We ran PBE0-D3(BJ)//ωB97X-D3(BJ) on the gas-phase dissociative electron attachment e⁻ + Ir(MeCp)(C2H4) → Ir(MeCp)⁻ + C2H4 (remark: not checked against measurements) and found that its thermochemical threshold energy at 0 K is 2.04 eV.
We ran r²SCAN + dilute-defect thermodynamics on ScAl in Pm-3m (0.2 at.% excess Sc) (remark: this method missed its lab check on diffusion in compounds) and found that its effective activation energy at 300 °C of diffusion by the Al vacancy, formation plus migration is 2.56 eV, its effective activation energy at 300 °C of diffusion by the Sc vacancy, formation plus migration is 2.71 eV, its effective activation energy at 300 °C of diffusion by the Al antisite-vacancy pair, formation plus migration is 4.47 eV, its effective activation energy at 300 °C of diffusion by the Sc antisite-vacancy pair, formation plus migration is 2.32 eV, its effective activation energy at 300 °C of diffusion by the divacancy, formation plus migration is 3.00 eV and its effective activation energy at 300 °C of diffusion by the Al interstitial, formation plus migration is 4.69 eV.
We ran CCSD(T)//PBE0-D3(BJ) on the gas-phase reaction AlEt2Cl → AlHEtCl + C2H4 (remark: the same calculation in ωB97M-V missed its lab check) and found that its activation enthalpy at 298 K (one step) is 141.9 kJ/mol.
We ran r2SCAN on the Σ53 (6-41)[11-2] symmetric tilt grain boundary in fcc Ir (remark: this method missed its lab check) and found that its grain boundary energy is 1.834 J/m² and its excess volume per area is 0.37 Å.
We ran r²SCAN+rVV10 on the reaction PH3(g) → PH2* + H* (dissociative adsorption; PH2 goes to the Si atom and H to the Sb atom) at the two atoms of one dimer (bare Si and bare Sb) on clean Si(001)-2×1 (2.36 nm² cell) (remark: the adsorbed state is at another site) and found that its zero-point correction to the activation barrier (from the adsorbed state) is -0.13 eV and its zero-point correction to the adsorption energy before reaction is 0.09 eV.
We ran one-shot HSE06 on r²SCAN+rVV10 orbitals and geometries on a self-supporting (001)-cut sheet of tetragonal anatase (I41/amd) TiO2 made up of 6 layers of cations (2×2 cell, with 3 HCl taken up on each face per 57 Å² cell) (remark: not checked against measurements; these methods wrongly put other TiO2 phases below rutile) and found that its energy relative to the bulk rutile (P42/mnm) phase and free HCl at 0 K is -69.9 meV per cation and its energy of the crystal that it was cut from relative to the bulk rutile (P42/mnm) phase is -90.5 meV per cation.
We ran PBEsol on HSE06 geometries on the vacancy–N complex (v_Al–N_O) in corundum (Al2O3) (charge -3, spin 1/2, about C1 symmetry, nucleus: Al with 6 O at 1.91 to 1.92 Å, part of the defect, 3.71 Å from the atom with the most spin) (remark: the isotropic part lacks core polarization) and found that its isotropic ²⁷Al hyperfine coupling a is -0.36 MHz and its axial ²⁷Al hyperfine coupling b (A∥ = a + 2b) is 0.40 MHz.
When the gas-phase dissociative ionization e⁻ + LaCl2(NHMe) → LaCl(NHMe)⁺ + Cl + 2 e⁻ is calculated with ωB97M-V//ωB97X-D3(BJ) (remark: not checked against measurements), the thermochemical threshold energy at 0 K is 10.69 eV.